- PdPtGe2 in #26: PET-OMat-S (machine-learned potential) (remark: without LO-TO splitting) highest zone-center phonon 234 cm⁻¹
- PtIrGeSi in #11: PET-OMat-S (machine-learned potential) (remark: without LO-TO splitting) highest zone-center phonon 397 cm⁻¹
- TiTa2Si6 in C222: PET-MAD-S 1.6 (machine-learned potential) (remark: without LO-TO splitting) highest zone-center phonon 386 cm⁻¹
- Ni3Pd2 in #139: SevenNet-l3i5 (machine-learned potential) (remark: doubtful: it relaxed to a cell whose proportions differ from the given one's by over 8%; without LO-TO splitting) highest zone-center phonon 286 cm⁻¹
- SnHfS4 in #7: MACE-MPA-0 (machine-learned potential) (remark: without LO-TO splitting) highest zone-center phonon 328 cm⁻¹
- Mo5Nb in #65: PET-OMAD-S (machine-learned potential) (remark: without LO-TO splitting) highest zone-center phonon 260 cm⁻¹
- CdHgZn3S5 in R3m: PET-OMAD-S (machine-learned potential) (remark: without LO-TO splitting) highest zone-center phonon 333 cm⁻¹
- NbWCr2N2 in P4/nmm: DFT-PBE (remark: without LO-TO splitting) highest zone-center phonon 566 cm⁻¹
- Sn3CuAu2 in #167: DFT-PBEsol (remark: without LO-TO splitting) highest zone-center phonon 207 cm⁻¹
- FeCoNi in Imm2: EAM (force field) (remark: without LO-TO splitting) highest zone-center phonon 265 cm⁻¹
- In2SeS in C2/m: DFT (LDA) (remark: without LO-TO splitting) highest zone-center phonon 272 cm⁻¹
- Sc5YN6 in #12: DFT-PBE (remark: without LO-TO splitting) highest zone-center phonon 623 cm⁻¹
- NiPtTi2Ge2 in #160: MACE-MPA-0 (machine-learned potential) (remark: without LO-TO splitting) highest zone-center phonon 252 cm⁻¹
- LuMg in #187: PET-MAD-S 1.6 (machine-learned potential) (remark: without LO-TO splitting) highest zone-center phonon 215 cm⁻¹
- Ti2NBr in #187: DFT-PBE (remark: without LO-TO splitting) highest zone-center phonon 397 cm⁻¹
- In5P2As2Sb in #44: DFT-PBE (remark: without LO-TO splitting) highest zone-center phonon 297 cm⁻¹